DFT results

crystal & system & method & remark & segregation energy from the fifth atomic layer to the top atomic layer, with that site's H gone to the gas as ½ H2 (negative if favourable) [eV] \\
\hline
H-terminated diamond(110) & neutral S atom on C's site, slab model with a 1.07 nm² lateral cell & r²SCAN+rVV10 & this method missed its lab check; a carrier lies partly on the slab's underside; includes a rearrangement of the surface; its electronic state is in doubt; the reference's carrier lies at the surface, so it depends on that one's depth & -6.19 \\